[r2SCAN] Mg2Ga2Al3 (C2/m), (100) surface, 9.4 Å film: DOS within ~0.2 eV of E_F = 0.235 states/eV per atom
[rMS-RPBEl] CaIrAl4Si2 (P4/mmm), Ta substituting for Ca, 1 in 4: DOS within ~0.4 eV of E_F = 0.330 states/eV per atom
[PET-MAD-S 1.6 (machine-learned potential)] Mg2ZrAgAuGa2 (P2/m): speed of sound (shear waves, polycrystal) = 2.441 km/s, Debye temperature derived from elastic moduli = 304.6 K
[MACE-MPA-0 (machine-learned potential)] TiAuAl(110) surface (I4mm), 8.3 Å slab: surface energy = 1.33 J/m^2